First-principles data

r²SCAN with HSE06 band edges predicts that the La2Ni3/Ga2AsP (001) interface (remark: this method failed its lab check) has an n-type SBH of 0.80 eV and a p-type SBH of 1.01 eV.